Calculated properties

| compound | space group | case | method | remark | result |
|---|---|---|---|---|---|
| Ga3AsS3 | Pmm2 | - | r2SCAN meta-GGA | - | K_0 45 GPa |
| YTaIr₂Sb₂ | #122 | gap: HSE06, wavelength: 365, period: 100, width: 30, height: 150 | an index that was given by hand | a lower bound, with an index that was given by hand | extinction ratio of the wire grid at 365 nm 67.6 dB |